Formula, Symmetry, Functional, Result
Na2TlPuI6, R3, r2SCAN+rVV10, magnetization 0.14 T
Sc3Ga2Ge3, I4cm, r2SCAN meta-GGA, mean atomic volume 18.2 Å3/atom